{"formula": "LiCuO2", "sg": "P21/c", "xc": "the Wannier-Mott model (on r²SCAN's masses and permittivity)", "remark": "by the Wannier-Mott model", "calculated exciton binding energy Eb accounted for in the optical band gap [eV]": 0.09}
{"formula": "SrHfSeS2", "sg": "Pnma", "xc": "the Wannier-Mott model (on r²SCAN's masses and permittivity)", "remark": "by the Wannier-Mott model", "calculated exciton binding energy Eb accounted for in the optical band gap [eV]": 0.07}
{"formula": "Si7AsH7", "sg": "P1", "xc": "the Wannier-Mott model (on r²SCAN's masses and permittivity)", "remark": "by the Wannier-Mott model", "calculated exciton binding energy Eb accounted for in the optical band gap [eV]": 0.11}
{"formula": "KB5C", "sg": "Pnma", "xc": "the Wannier-Mott model (on r²SCAN's masses and permittivity)", "remark": "by the Wannier-Mott model", "calculated exciton binding energy Eb accounted for in the optical band gap [eV]": 0.07}
{"formula": "orthorhombic SrSnO3", "sg": "Pnma", "xc": "the Wannier-Mott model (on r²SCAN's masses and permittivity)", "remark": "by the Wannier-Mott model", "calculated exciton binding energy Eb accounted for in the optical band gap [eV]": 0.27}